DFT results

Q: What does HSE06 give for the (100) surface plane of CsO2Cl in No. 63 (6.5-Å-thick slab)?
A: The electron affinity is 1.34 eV.

Q: What does HISS give for the (110) surface plane of NpO2 in No. 225 (9.4-Å-thick slab)?
A: The electron affinity is 1.18 eV.